Simulation summary

[r²SCAN+rVV10 with the gap of HSE06, with independent particles] Co2 Se3 Si3 [No. 148]: extinction coefficient k of the film at 365 nm = 2.23, optical constant n of the film at a wavelength of 365 nm = 4.57
[r2SCAN] lead metaniobate [No. 160]: atomic volume = 14.1 Å3/atom
[r²SCANh, of the electrons alone, at long wavelengths] As1 Ga1 Si4 [No. 19]: birefringence Δn = 0.059, refractive index n = 3.300
[r2SCAN] Cs2SeO3 [P-3m1], (11-22) surface: surface formation energy = 0.21 J m⁻²
[DD-r²SCANH with spin-orbit coupling] delafossite CuAlO2 [R-3m]: DD-r²SCANH direct–fundamental gap difference E_g,dir − E_g = 0.49 eV
[r2SCAN] HgGaAlGeAs4 [P222]: net magnetic moment μ = 0.00 μB per atom
[r2SCAN] LiMgAs [F-43m]: shear modulus G = 6 GPa, Young's modulus E = 17 GPa
[r²SCAN+rVV10] Bi3 I6 Te2 Tl1 [No. 7]: atomic volume = 40.7 Å3/atom
[r2SCAN] Ag1 Li1 Lu2 Mg8 S12 [No. 1]: theoretical bandgap energy = 2.87 eV
[r2SCAN] Ir1 Ni1 Y2 [No. 225], (331) surface, spin polarisation off: WF = 3.14 eV
[r2SCAN] Cs4HgGa2SiTe8 [Cc]: atomic volume = 41.1 Å3/atom
[r2SCAN] CdGe4Si4S [R3m]: net magnetic moment μ = 0.00 μB per atom